Calculated properties

* Ni2BaSiP3 (P4_2/mmc): DFT-r2SCAN ρ 4.95 g/cm^3, formation energy with respect to competing phases 71 meV per atom, cohesion energy 4.41 eV per atom, Fermi-level density of states 0.30 per eV per atom